Calculated properties

| crystal | symmetry | theory | remark | result |
|---|---|---|---|---|
| ScCo4Al | #216 | HSE | doubtful: the cells may be in different spin or electronic states, so their differences needn't come from the stated change | average DOS within approximately ±0.4 eV of the Fermi level 0.359 states/eV per atom; spin polarization near EF -7.82 %; highest spin moment of any atom 1.903 Bohr magnetons |
| Ag8In2Sn | #12 | r²SCAN | - | average DOS within approximately ±0.4 eV of the Fermi level 0.269 states/eV per atom |